Simulation summary

[DD-RSH-CAM] α-arsenic selenide, Ni-for-As substitution (Ni_As), 4e site, 3-fold Se coordination, ⟨d⟩ = 2.42 Å (remark: this charge state isn't settled): dNN(Ni–Se) at q = +1 = 2.40 Å, magnitude of the Ni displacement from its lattice site for defect charge +1 = 0.30 Å, dNN(Ni–Se) at q = 0 = 2.43 Å, magnitude of the Ni displacement from its lattice site for defect charge 0 = 0.46 Å, dNN(Ni–Se) at q = -1 = 2.46 Å, magnitude of the Ni displacement from its lattice site for defect charge -1 = 0.37 Å